{"compound": "ordered Hf0.75Ti0.25O2", "space_group": "I-42m", "method": "optB88-vdW", "volume [Å³ per atom]": 11}
{"compound": "Sc2Ge2Te5", "space_group": "P-3m1", "system": "P substitutional on Te (next to 3 Sc), on 1 of 20 sublattice sites", "method": "rev-vdW-DF2", "substitution energy [eV]": 1.4}
{"compound": "Li2IrGa", "space_group": "F-43m", "system": "Si substitutional on Ga, on 1 of 8 sublattice sites", "method": "PBEsol", "density of states within about 0.4 eV of the Fermi level [states/eV per atom]": 0.300}
{"compound": "Sb2Se2Te", "space_group": "R3m", "system": "neutral Sb vacancy (next to 6 Se), 35-atom cell, chemical potentials of the pure elements", "method": "r²SCAN+rVV10", "remark": "doubtful: it includes the strain energy of another functional's geometry", "formation energy [eV]": 1.8}
{"compound": "ordered Sn0.5Si0.5", "space_group": "F-43m", "method": "GFN1-xTB (tight binding)", "elastic Debye temperature [K]": 257.3}
{"compound": "NiCu5", "system": "slab cut parallel to the (010) plane, thickness ≈ 11 Å, Ag substituted for the outermost Cu", "method": "PBEsol", "work function [eV]": 4.6}
{"compound": "AlB3Sb2As2", "space_group": "Cmm2", "method": "PBEsol+D3", "remark": "doubtful: it includes the strain energy of another functional's geometry", "formation energy [eV per atom]": 0.3}
{"compound": "TiTaMo4", "space_group": "Amm2", "method": "PBE", "density of states within about 0.4 eV of the Fermi level [states/eV per atom]": 0.718}
{"compound": "tetragonal SrHfO3", "space_group": "I4/mcm", "system": "(100) face, 8.7 Å thick", "method": "PBEsol", "electron affinity [eV]": 2.0}
{"compound": "WMo2S4Se2", "space_group": "P3m1", "system": "neutral Mo-on-Se antisite (next to 3 Mo), 36-atom cell, from the pure elements", "method": "PET-OMat-S (machine-learned potential)", "remark": "doubtful: it includes the strain energy of another functional's geometry", "formation energy [eV]": 4.4}
{"compound": "InGaN2", "system": "(11-20) film, about 8 Å thick (on the ordered crystal's own axes), with Bi for the outermost In", "method": "PW91", "ionization energy [eV]": 4.7}
{"compound": "SnHgS2", "space_group": "R3m", "system": "2D slab, 3-layer", "method": "rev-vdW-DF2", "calculated band gap [eV]": 0.0}
{"compound": "1T-HfSe2", "space_group": "P-3m1", "system": "sheet, 4 layers", "method": "PBE+D3(BJ)", "electron affinity [eV]": 5.1}
{"compound": "Li2MgPb", "space_group": "P6_3/mmc", "system": "neutral Mg vacancy, 24-atom cell, chemical potentials of the pure elements", "method": "PBE+D3", "remark": "doubtful: it includes the strain energy of another functional's geometry", "formation energy [eV]": 1.0}
{"compound": "Co2NiSi6", "space_group": "P-3m1", "system": "(11-20) face, 3.8 Å thick", "method": "LDA", "density of states within about 0.2 eV of the Fermi level [states/eV per atom]": 0.486}
{"compound": "W2MoS6", "system": "neutral S vacancy (next to 2 Mo and 1 W) in a sheet, periodic cell with 27 atoms", "method": "HSE06@PBE", "ionization energy [eV]": 5.8}
{"compound": "ordered Hf0.5Zr0.5O2", "space_group": "P2_1", "system": "(001) face, 10.4 Å thick", "method": "WC", "electron affinity [eV]": 0.9}
{"compound": "ZrTaC2", "space_group": "R-3m", "system": "(11-20) surface, 8.0 Å film", "method": "LDA", "density of states within about 0.2 eV of the Fermi level [states/eV per atom]": 0.293}
{"compound": "LuGaAl2O6", "space_group": "R3", "system": "Sn substitutional on Ga, on 1 of 4 sublattice sites", "method": "PBE", "calculated widest gap near the Fermi level [eV]": 2.511, "calculated gap between filled and empty levels [eV]": 0.000}
{"compound": "calcite-type GaBO3", "space_group": "R-3c", "system": "Be substitutional on B, on 1 of 8 sublattice sites", "method": "MACE-MPA-0 (machine-learned potential)", "substitution energy [eV]": 1.6}
{"compound": "Al5InN6", "space_group": "P31m", "method": "PBEsol", "volume [Å³ per atom]": 11}
{"compound": "Sr2HfGeO6", "space_group": "Fm-3m", "method": "PBE", "formation energy [eV per atom]": -2.8}
{"compound": "ordered W0.5Mo0.5S2", "space_group": "P-6m2", "system": "Bi substitutional on Mo, on 1 of 4 sublattice sites", "method": "PBE+D3(BJ)", "calculated gap between filled and empty levels [eV]": 0.000}
{"compound": "Ba3Al2Si2", "space_group": "Immm", "system": "(010) face, 7.5 Å thick", "method": "r2SCAN", "density of states within about 0.2 eV of the Fermi level [states/eV per atom]": 0.679}
{"compound": "ordered Hf0.5Ti0.5O2", "space_group": "I-4m2", "system": "at a (001) biaxial strain of -1.6%", "method": "HSE06", "calculated widest gap near the Fermi level [eV]": 3.896, "calculated gap between filled and empty levels [eV]": 3.896, "lab value": "Hf0.5Ti0.5O2 (orthorhombic, Pbcn): optical gap 3.42 eV (film, as deposited, indirect allowed transition, XPS Hf:Ti 0.48:0.52, optical absorption)"}
{"compound": "In3Ga3Se4Te2", "space_group": "Cm", "method": "PBE+D3(BJ)", "hole mass (harmonic mean over directions) [m_e]": 0.134}
{"compound": "zinc-blende HgSe", "space_group": "F-43m", "system": "(110) surface, 4.3 Å film", "method": "PBEsol", "ionization energy [eV]": 5.3, "lab value": "HgSe (F-43m): ionisation energy 5.8 eV (photoelectric threshold)"}
{"compound": "YBiGa2O6", "space_group": "R3", "method": "PBEsol", "remark": "doubtful: it includes the strain energy of another functional's geometry", "formation energy [eV per atom]": -2.3}
{"compound": "InGaZnO4", "space_group": "R3m", "system": "Mg substitutional on Zn, on 1 of 7 sublattice sites", "method": "PBE", "lattice constant a [Å]": 3.359, "lattice constant c [Å]": 26.04, "mean distance from the doped site to its 4 nearest neighbours [Å]": 2.018, "change in volume per atom [%]": -0.066}
{"compound": "half-Heusler TiCoSb", "space_group": "F-43m", "method": "PBE", "remark": "doubtful", "static dielectric constant": 32}
{"compound": "ordered Mg0.5Cd0.5Cl2", "space_group": "P2/c", "system": "2D slab, 2-layer", "method": "PBE0@PBE", "calculated band gap [eV]": 6.3}
{"compound": "ordered Mg0.5Zn0.5O", "space_group": "Cm", "system": "(010) face, 8.1 Å thick", "method": "LDA", "surface energy [J/m²]": 1.4}